DFT results

r2SCAN gives an O vacancy holding one H in amorphous Ga-Zn oxide (Ga:Zn = 1:2) (charge 0, with H bonded to Ga at 1.60 Å, Zn at 1.82 Å, and 2.64 Å from the nearest O) (remark: a learned potential made the glass) a Bader charge of H of -0.44 e.